r2SCAN+rVV10 on r2SCAN geometries gives the recoil ejection of AlF from the surface of aluminum (111) (clean starting surface, added fluorine coverage 10.9 nm⁻²) (kick along the outward normal to the group AlF as a whole with ligands that it shared with its neighbours, which has 6 Al-Al and 1 F-Al bonds to the surface and whose Al lies 4.28 Å below the highest atom, 0.83 nm² cell at 0 K) (remark: the same calculation in r2SCAN missed its lab check on differences between elements' cohesive energies) an energy required to fully detach neutral AlF without re-optimisation of either fragment of 4.80 eV. ωB97X-D3(BJ) predicts that the activated complex in the gas-phase protolytic reaction between Ga(C2H5)2I and HI that yields Ga(C2H5)I2 and C2H6 (S = 0 pathway) has a Ga···C separation in the bond undergoing cleavage of 2.08 Å, a breaking-bond Ga-C MBO of 0.76, a H···I separation in the bond undergoing cleavage of 1.79 Å, a breaking-bond H-I MBO of 0.62, an interatomic distance R(Ga-I) of the incipient bond of 2.84 Å and a Mayer bond order of the forming Ga-I bond of 0.40. PBE0-D3(BJ) on r2SCAN+rVV10 geometries predicts that one N2 molecule in amorphous Al3O3N (at one cell's lowest site, centred 1.58 Å from the nearest atom of the undisturbed glass, closest contact N to Al 2.13 Å) (remark: not checked against measurements; a learned potential made the glass; bonds of the glass change; for the intact gas, which may also react with the glass) has an incorporation energy relative to the isolated gas species (negative if bound) of 1.62 eV. PBEsol on HSE06 geometries gives a N antisite on the B site in h-BN (space group P63/mmc) (at the measured lattice, charge +1, spin 1/2, about D3h symmetry, nucleus: B with 3 N at 1.42 to 1.48 Å, 2.5 Å from the atom with the most spin, mean of 6 alike) a ¹¹B Fermi contact term A_iso of -2.78 MHz, an A_dip(¹¹B) (A∥ = A_iso + 2A_dip) of 0.58 MHz, a CQ(¹¹B) of 3.12 MHz and an integrated spin magnetization in the atom's Voronoi volume of 0.015 electrons.